Computed values

| crystal | theory | effective workfunction [eV] |
|---|---|---|
| TiC metal gate on 1.8 nm HfO2 over 0.7 nm SiO2 (cap plane: 1 Si, oxygen plane: 2 N, contact plane: 4 Hf) | PBEsol interface lineup with HSE06 oxide band edges | 3.82 |
| SiO2(0.5 nm)/HfO2(3 nm)/WC structure whose capping and contact planes respectively contain 2 Y and 2 Ta | PBEsol interface line-up with HSE06 oxide band edges | 4.80 |
| ZrN on 1.8 nm HfO2 and 0.7 nm SiO2, cap plane with 1 Zr, oxygen plane with 3 vacant, contact plane with 4 vacant, second plane with 2 C | PBEsol interface line-up with HSE06 oxide band edges | 4.57 |
| TiN/1.8 nm HfO2/0.7 nm SiO2 gate stack (cap plane: 1 Ti, O plane: 2 N) | PBEsol interface line-up with HSE06 oxide band edges | 4.16 |